{"compound": "NbCl5 on clean NiAl(110)", "system": "non-dissociative adsorption, θ = 1.08 nm⁻²", "method": "r²SCAN+rVV10", "minimum Nb-Ni distance between adsorbate Nb and surface Ni [Å]": 2.47, "minimum Cl-Al distance between adsorbate Cl and surface Al [Å]": 2.32, "largest change in niobium-chlorine bond length on adsorption [Å]": 0.260}